Calculated properties

[M06-SX] B2PSb (space group R3m): calculated minimum direct band gap = 1.777 eV
[r2SCAN meta-GGA] Ca2Ag (space group #140): volume per atom = 31 Å³ per atom